Ti<sub>6</sub>FeRu in No. 139
functional: r2SCAN meta-GGA
formation energy: -0.21 eV/atom

CsFeH<sub>3</sub>CP<sub>2</sub>O<sub>10</sub> in No. 14
functional: r2SCAN+U+rVV10
formation energy: -1.90 eV/atom

GaCr<sub>4</sub>N<sub>3</sub> in No. 63
functional: r2SCAN meta-GGA
formation energy: -0.66 eV/atom

Y<sub>2</sub>RuSi in No. 38
functional: r2SCAN meta-GGA
formation energy: -0.66 eV/atom

CsRb<sub>2</sub>Ga<sub>9</sub> in No. 119
functional: r2SCAN meta-GGA
formation energy: -0.22 eV/atom

TaWMo<sub>2</sub> in No. 225
functional: r2SCAN meta-GGA
formation energy: -0.14 eV/atom

Ca<sub>2</sub>Pd<sub>4</sub>CuAs<sub>3</sub> in No. 115
functional: r2SCAN meta-GGA
formation energy: -0.73 eV/atom

Sc<sub>4</sub>PCl<sub>6</sub> in No. 55
functional: r2SCAN+rVV10
formation energy: -2.25 eV/atom

YV<sub>2</sub>Pd<sub>9</sub> in No. 123
functional: r2SCAN meta-GGA
formation energy: -0.47 eV/atom

Ti<sub>6</sub>Co<sub>3</sub>Ni in No. 11
functional: r2SCAN meta-GGA
formation energy: -0.21 eV/atom

C14H14BrNO3 in P-1
functional: r2SCAN+rVV10
formation energy: -0.24 eV/atom

Sc3Cu8Zn in R3m
functional: r2SCAN meta-GGA
formation energy: -0.22 eV/atom

Cr<sub>5</sub>Ge<sub>3</sub>C in No. 193
functional: r2SCAN meta-GGA
formation energy: 0.04 eV/atom

W2Fe3P in P63/mmc
functional: r2SCAN meta-GGA
formation energy: -0.10 eV/atom

Cs<sub>2</sub>HfTe<sub>3</sub> in No. 63
functional: r2SCAN+rVV10
formation energy: -1.23 eV/atom

KSr(BH<sub>4</sub>)<sub>3</sub> in No. 33
functional: r2SCAN meta-GGA
formation energy: -0.44 eV/atom

WNi<sub>6</sub>Pt<sub>2</sub> in No. 2
functional: r2SCAN meta-GGA
formation energy: -0.07 eV/atom

BaCu<sub>3</sub>Rh<sub>4</sub>O<sub>12</sub> in No. 204
functional: r2SCAN+U
formation energy: -1.15 eV/atom

Y<sub>2</sub>PtSi<sub>2</sub> in No. 127
functional: r2SCAN meta-GGA
formation energy: -1.08 eV/atom

FeMo6Se8 in P1
functional: r2SCAN meta-GGA
formation energy: -0.58 eV/atom

BaNbTeO6 in P-31c
functional: r2SCAN meta-GGA
formation energy: -2.28 eV/atom

Pd<sub>3</sub>GaBi<sub>2</sub> in No. 36
functional: r2SCAN meta-GGA
formation energy: -0.38 eV/atom

YCd<sub>2</sub>NpO<sub>6</sub> in No. 146
functional: r2SCAN+U
formation energy: -2.63 eV/atom

Sc4CuAgGa2 in R-3m
functional: r2SCAN meta-GGA
formation energy: -0.49 eV/atom

NbCo<sub>3</sub>In<sub>2</sub> in No. 123
functional: r2SCAN meta-GGA
formation energy: 0.03 eV/atom

SrRh2Sn in P63/mmc
functional: r2SCAN meta-GGA
formation energy: -0.49 eV/atom

Rb3K3PbBr8 in R-3m
functional: r2SCAN+rVV10
formation energy: -1.79 eV/atom

CaPt5Ga2 in Immm
functional: r2SCAN meta-GGA
formation energy: -0.75 eV/atom

ordered Ba<sub>0.75</sub>Sr<sub>0.25</sub>Sn<sub>3</sub> in No. 25
functional: r2SCAN meta-GGA
formation energy: -0.46 eV/atom

Ho4Ni13C4 in Cmmm
functional: r2SCAN meta-GGA
formation energy: -0.37 eV/atom

CsPaB<sub>2</sub>O<sub>6</sub> in No. 31
functional: r2SCAN meta-GGA
formation energy: -3.00 eV/atom

Li3 Pb2 S6 U1 in C2/m
functional: r2SCAN meta-GGA
formation energy: -1.27 eV/atom